{"formula": "hexagonal lanthana", "sg": "P-3m1", "case": "Ni_La, charge 0, spin 3/2, about C3v symmetry, nucleus: Ni with 4 O at 1.86 to 1.94 Å, part of the defect and with the most spin", "xc": "PBEsol on HSE06 geometries", "remark": "not checked against measurements", "CQ(⁶¹Ni) [MHz]": -34.1}